Calculated properties

* B at the Σ5 (210)[001] symmetric tilt grain boundary in fcc Cu, interstitial, 3.5 solute atoms per nm²: PBEsol + Landauer transport (remark: the same calculation in r2SCAN missed its lab check on pure metals' clean boundaries; may not be converged) additional specific resistance due to the solute 0.146 fΩ m², RA product 0.285 fΩ m², mean electron reflection probability 24.9 %, ballistic Landauer conductance per unit area 0.8715 ×10¹⁵ S/m²
* amorphous HfO2 with 6.7 OH per nm², after replacing 6.7 OH per nm² by Br, 1.20 nm² cell: r²SCAN+rVV10 (remark: a rebuilt layer, which a real surface needn't reach; one patch of a glass that a learned potential made) slab VBM vs. vacuum -7.54 eV, vacuum-aligned CBM energy of the slab -3.65 eV
* gaseous In(acac), name: (acetylacetonato)indium: r²SCAN-D4//ωB97X-D3(BJ) (remark: not checked against measurements; the ion is at best metastable) adiabatic electron affinity 0.17 eV, VDE (anion) 0.46 eV
* bare W(110) surface, surface W atom (bonded to 10 W, and to Si of the adsorbate; level with the adsorbate-free surface's top heavy atom) beside reacted SiHCl3 (split into Cl2HSi (on W) and Cl (on W)), surface coverage 0.88 nm⁻²: r²SCAN ΔSCF on r²SCAN+rVV10 geometries (remark: its lab check passed, but had no case like this; other products may be lower) E$_{B}$(W 4f7/2) (E$_{F}$ = 0, calibrated to one experimental line) 31.22 eV, W 4f7/2 CLS relative to the substrate component -0.17 eV, initial-state contribution to the substrate-referenced tungsten 4f7/2 binding-energy shift -0.02 eV, ΔBE_final(W 4f7/2) vs. substrate peak -0.15 eV
* corundum (alumina), O vacancy, defect conc. 1E20/cm³, charge 0: PBEsol (partly with r²SCAN force constants) + T-matrix and Boltzmann transport (remark: the same calculation in r2SCAN missed its lab check; a lower structure may have been missed; this charge state may not be the stable one) phonon thermal conductivity normal to the c-axis at 300 K 32.5 W/(m K), phonon thermal conductivity parallel to the c-axis at T = 300 K 33.1 W/(m K)
* beta-LiPb (Pm-3m), r2SCAN structure: HSE06 + Boltzmann transport with a constant mean free path (remark: not checked against measurements; the lattice has imaginary phonons at 295 K in one or more functionals) relative resistivity change in a transverse magnetic field (orbital effect, averaged over three axes, B times mean free path of 100 T nm) 1.9 %, relative resistivity change in a transverse magnetic field (orbital effect, averaged over three axes, B times mean free path of 1000 T nm) 35 %, longitudinal orbital MR ratio [ρ(B) − ρ(0)]/ρ(0) at Bℓ = 100 T nm, three-axis mean 0.59 %, longitudinal orbital MR ratio [ρ(B) − ρ(0)]/ρ(0) at Bℓ = 1000 T nm, three-axis mean 9.9 %
* ZrO$_{2}$ in the polar orthorhombic Pca2_1 structure with Y replacing 3.12% and Ga replacing 3.12% of the cations, charge-balanced by vacancies on 1.56% of the O sites, fully relaxed, one Zr$_{30}$YGaO$_{63}$ SQS, uniform shift-across (SA) switching path through Pbcm, O passing through the cation planes: r²SCAN+rVV10 mean anion displacement relative to the cations 0.730 Å, average dynamical charge per anion along the switching path -2.01 e
* SiI4 adsorbed on Si-terminated Mo5Si3(110): detailed balance with unit sticking on rev-vdW-DF2 (remark: this method missed its lab check on binding energies) log10 of the rate constant for desorption in s⁻¹ at 200 °C -10.9, log10 of the rate constant for desorption in s⁻¹ at 300 °C -6.0, log10 of the rate constant for desorption in s⁻¹ at 400 °C -2.6